According to RPBE//rev-vdW-DF2, the reaction Ru(acac)2(CO)2* → Ru(CH3C(O)CHC(CH2)O)(acac)(CO)2* + H* on Ru(0001) precovered with 12.6 Si per nm² (1.59 nm² cell, acac: acetylacetonate) (remark: the surface itself rearranges; an adsorbed state may be short-lived; the layer has a lower arrangement that the search missed; the barrier may be far too high, as the path may not begin at the reactant's lowest pose; the layer rearranges into a lower form than its reference; the search may have missed a lower arrangement of the layer; only an estimate, as no saddle converged; the reactant is unbound in this method, so this means little) has an activation energy (E_a) relative to the adsorbed reactant state of 1.82 eV. According to rev-vdW-DF2, CCCCC* → CCCC* + C* on Mo(321) (remark: this method missed its lab check) has an activation energy (E_a) relative to the adsorbed reactant state of 0.73 eV. According to rev-vdW-DF2, the reaction RhCl(PF3)2* → RhCl(PF3)* + PF3* on Rh(111) precovered with 6.4 CH3 per nm² (1.57 nm² cell) (remark: this method missed its lab check on clean surfaces' barriers; the barrier may be too high, as the path starts above the reactants' lowest state) has an activation energy (E_a) relative to the adsorbed reactant state of 0.84 eV, a transition-state energy relative to the gas-phase reactant of -1.97 eV and a transition-state energy relative to that on the clean surface, both referenced to the gas phase of 1.23 eV. At the r2SCAN+rVV10//rev-vdW-DF2 level, CH2CO(ads) → CHCO(ads) + H(ads) on the Ir(111) surface (remark: the same calculation in rev-vdW-DF2 missed its lab check) shows an activation energy (E_a) relative to the adsorbed reactant state of 0.45 eV and a transition-state energy relative to the gas-phase reactant of -1.73 eV.